Computed values

With HSE, we obtain for LaAuSn (space group F4̄3m) a calculated bandgap energy of 0.34 eV.